First-principles data

When C solute at the (11-21)[1-100] STGB in hcp Ru (interstitial occupancy, solute areal density of 2.39×10¹⁴ cm⁻²) is calculated with PBEsol + Landauer transport (remark: the same calculation in r2SCAN missed its lab check on pure metals' clean boundaries), the excess specific resistance relative to the clean boundary is 0.145 fΩ m², the ASR (area-specific resistance) is 0.543 fΩ m², the average reflection probability R is 45.9 % and the areal Landauer conductance is 0.8446 ×10¹⁵ S/m².